DFT (r2SCAN) predicts that Rb4Al3InGa2 in Imm2 has an energy of mixing from Rb4Al5In and Rb4InGa5 in the Imm2 structure of -22.69 meV/atom.